First-principles data

At the HISS level, an O vacancy near the interface of HfO2 on Ge(001) (3.4 Å into the amorphous HfO2 from interface 1, the upper (001) face of Ge against HfO2, at a site bonded to 3 Hf) (remark: one site in one model; includes a wider rearrangement of the stack; the defect moves or rebonds away from this site; a lower structure may be missing; the same calculation in HSE06 missed its lab check) shows a transition level above valence band of Ge (+2/0) of 0.72 eV.
At the hybrid DFT (HSE06) level, O vacancy close to the Ge(110)/GeO2 interface (site in the amorphous GeO2 film, 0.6 Å off interface 1, CN = 2 (Ge)) (remark: one site in one model; one charge is only metastable; this method missed its lab check) shows a transition level above valence band of Ge (+2/+1) of -0.52 eV, a transition level below conduction band of Ge (+2/+1) of 1.18 eV, a transition level above valence band of amorphous GeO2 (+2/+1) of 2.69 eV, a transition level below conduction band of amorphous GeO2 (+2/+1) of 2.50 eV, a transition level above valence band of Ge (+2/0) of -0.68 eV and a transition level below conduction band of Ge (+2/0) of 1.34 eV.